At the SevenNet-0 (machine-learned potential) level, MgSiF6 (R-3) (remark: without LO-TO splitting) shows a maximum zone-center phonon frequency (no LO-TO splitting) of 695 cm⁻¹.
At the r2SCAN level, ordered K2Te0.5Se0.5 (No. 123) (in the unit cell of Rb4TeSe) (remark: without LO-TO splitting) shows a maximum zone-center phonon frequency (no LO-TO splitting) of 128 cm⁻¹.
According to r2SCAN, ordered In0.4Ga0.6As0.2P0.8 (No. 44) (remark: without LO-TO splitting) has a maximum zone-center phonon frequency (no LO-TO splitting) of 364 cm⁻¹.
According to PET-MAD-S 1.6 (machine-learned potential), the cesium thorium gold telluride Cs2ThAu2Te4 (No. 12) (remark: without LO-TO splitting) has a maximum zone-center phonon frequency (no LO-TO splitting) of 155 cm⁻¹.